Calculated properties

formula	symmetry	case	method	result	measured
aluminum nitride	-	-	GW (G0W0@LDA)	computed band gap E_g 5.85 eV	band gap 6.2 eV (wurtzite, 298 K)
Fe2NF	R-3m	-	PBEsol	magnetic moment per atom 0.72 Bohr magnetons per atom	-
Ga2NP	P-6m2	-	rVV10	theoretical density 4.042 g/cc; mean nearest-neighbour distance 2.124 Å; unit-cell parameter a 3.680 Å; average of the 3 shortest interatomic distances from the Ga site 2.124 Å	-
B2SbN	P-4m2	-	PET-OMAD-S (machine-learned potential)	minimum optical phonon frequency ω_min at the Γ point (imaginary modes negative) -158.0 cm-1	-
SiTi	Fm-3m	-0.5% biaxial strain in the (001) plane	LDA	average volume per atom 15.4 Å³ per atom	-
V5CN4	R-3m	+1% biaxial strain in the (11-20) plane	r2SCAN	electronic density of states near the Fermi level (within about 0.2 eV) 0.740 states/eV per atom; energy relative to the unstrained structure 3.427 meV atom⁻¹; mean in-plane stress σ_∥ (positive = tensile) 6.150 GPa	-
KLuSn2O6	P4/mmm	-	MACE-MPA-0 (machine-learned potential)	ΔE_f -2.13 eV/atom	-
TaZrTi2Si8	Amm2	-	LDA	electronic density of states near the Fermi level (within about 0.4 eV) 0.353 states/eV per atom	-
Ir3Cu4Al5	Cmm2	-	PET-OMat-S (machine-learned potential)	ΔE_f -0.15 eV/atom	-
InGaN2	P3m1	-	PBEsol	average volume per atom 13.4 Å³ per atom	-
wurtzite magnesium oxide	P63mc	-	PBEsol	minimum optical phonon frequency ω_min at the Γ point (imaginary modes negative) 191.9 cm-1; one-third of the trace of the high-frequency dielectric tensor 3.010; polarization-averaged long-wavelength refractive index 1.735; signed birefringence (n_ε − n_ω) 0.032	MgO (Fm-3m): refractive index 1.736 (mean index); MgO (NaCl type, Fm-3m): electronic permittivity 2.95 (infrared reflectivity oscillator fit)
W3MoSe8	P-6m2	on the lattice of W3MoS8	rSCAN	harmonic mean of the directional hole effective masses 0.827 m_e	-